DFT results

protonolysis reaction SiH2Cl2(g) + (CH3)2NNH2(g) → SiH2ClNHN(CH3)2(g) + HCl(g)
functional: r²SCAN-D4//ωB97X-D3(BJ)
enthalpy change from reactants to products at 298 K: 24.3 kJ/mol

the gas-phase oxidative addition RhCl(CO) + HI → RhHClI(CO)
functional: PBE0-D3(BJ)//ωB97X-D3(BJ)
remark: the same calculation in ωB97M-V missed its lab check on activation energies
activation enthalpy at 298 K relative to the separated reactants on the singlet surface: -43.4 kJ/mol

CO on Ir(111) in the presence of 5.8 nm⁻² of preadsorbed CO, lateral cell area: 1.03 nm²
functional: rev-vdW-DF2
Bader net charge Q_ads: -0.12 e
change in work function due to adsorption: 0.07 eV
highest harmonic vibrational frequency of the adsorbate: 1996 1/cm

silicon (111) surface, fully hydrogen-terminated with one H per top Si atom, after adsorbing 0.9 HF per nm², removal of one surface atom as SiF(g), A = 1.15 nm² per surface cell
functional: r²SCAN+rVV10
remark: not checked against measurements; a rebuilt layer, which a real surface needn't reach; an upper bound
ΔE_removal at the most favorable site found, with any ligands drawn from the surface: 6.42 eV